{"formula": "adsorbed CH₃Cl on θ-CuAl₂(101) with mixed Al/Cu termination", "xc": "rev-vdW-DF2", "change in zero-point energy upon adsorption [eV]": 0.02, "total net Bader charge summed over the adsorbate atoms [e]": -0.05, "adsorbate-induced work function change, one adsorbate per 1.41 nm² [eV]": -0.31, "harmonic ν_max of the adsorbate [cm⁻¹]": 3081}
{"formula": "chd adsorbed on Rh(100)", "case": "chd: 1,3-cyclohexadiene", "xc": "rev-vdW-DF2", "change in zero-point energy upon adsorption [eV]": -0.03, "total net Bader charge summed over the adsorbate atoms [e]": -0.11, "adsorbate-induced work function change, one adsorbate per 1.16 nm² [eV]": -0.88, "harmonic ν_max of the adsorbate [cm⁻¹]": 3056}
{"formula": "Mo(CO)₆ surface species on a Mo₅Si₃(110) slab with silicon termination", "xc": "rev-vdW-DF2", "change in zero-point energy upon adsorption [eV]": 0.02, "total net Bader charge summed over the adsorbate atoms [e]": -0.07, "adsorbate-induced work function change, one adsorbate per 1.68 nm² [eV]": -0.01, "harmonic ν_max of the adsorbate [cm⁻¹]": 2098}
{"formula": "CH₃CHO surface species on a NiAl(100) slab with aluminum termination", "xc": "rev-vdW-DF2", "change in zero-point energy upon adsorption [eV]": 0.05, "total net Bader charge summed over the adsorbate atoms [e]": -1.64, "adsorbate-induced work function change, one adsorbate per 1.0 nm² [eV]": -0.25, "harmonic ν_max of the adsorbate [cm⁻¹]": 2991}
{"formula": "SiF₄* on TiSi₂(131) (C54 phase, Si/Ti termination, cell with a < b < c)", "xc": "rev-vdW-DF2", "change in zero-point energy upon adsorption [eV]": 0.02, "total net Bader charge summed over the adsorbate atoms [e]": -0.07, "adsorbate-induced work function change, one adsorbate per 1.11 nm² [eV]": -0.30, "harmonic ν_max of the adsorbate [cm⁻¹]": 1007}
{"formula": "H₂O_ads on iridium (100)", "xc": "rev-vdW-DF2", "change in zero-point energy upon adsorption [eV]": 0.08, "total net Bader charge summed over the adsorbate atoms [e]": 0.10, "adsorbate-induced work function change, one adsorbate per 1.19 nm² [eV]": -0.52, "harmonic ν_max of the adsorbate [cm⁻¹]": 3618}
{"formula": "Al(Me-amd)Cl2 adsorbed on Al-terminated Ni2Al3(10-11)", "case": "Me-amd: N,N'-dimethylacetamidinate", "xc": "rev-vdW-DF2", "change in zero-point energy upon adsorption [eV]": 0.01, "total net Bader charge summed over the adsorbate atoms [e]": -2.84, "adsorbate-induced work function change, one adsorbate per 1.21 nm² [eV]": 0.30, "harmonic ν_max of the adsorbate [cm⁻¹]": 3042}